Simulation summary

monoclinic RbMn$_{3}$FeO$_{8}$ (#8) was studied in r2SCAN+U, where its nearest-neighbour Mn–O distance equals 1.81 angstrom, its nearest-neighbour Fe–O distance equals 1.96 angstrom and its nearest-neighbour Rb–O distance equals 2.90 angstrom. Within r2SCAN, orthorhombic V$_{2}$Rh$_{3}$Ir$_{3}$ (#47) is found to have a NN Rh–Rh separation of 2.67 angstrom, a nearest-neighbour V–Ir distance of 2.67 angstrom and a nearest-neighbour Rh–Ir distance of 2.68 angstrom.